We ran PBEsol on Co2Ni3Si10 [R-3m, #166] (-1.6% equibiaxial strain in (0001)) and found that its strain normal to the (0001) plane is 1.080 %.